Calculated properties

[r2SCAN meta-GGA] Al12 Ga1 Mg16 [Cm]: Fermi-level DOS projected onto Ga 4s orbitals (per eV per Ga atom) = 0.15, Fermi-level DOS projected onto Ga 4p orbitals (per eV per Ga atom) = 0.40, Fermi-level DOS projected onto Al 3p orbitals (per eV per Al atom) = 0.31
[r2SCAN meta-GGA] Al1 Ir5 Ta4 [Pmmm]: Fermi-level DOS projected onto Ta 5d orbitals (per eV per Ta atom) = 0.89, Fermi-level DOS projected onto Ir 5d orbitals (per eV per Ir atom) = 0.37, Fermi-level DOS projected onto Al 3p orbitals (per eV per Al atom) = 0.19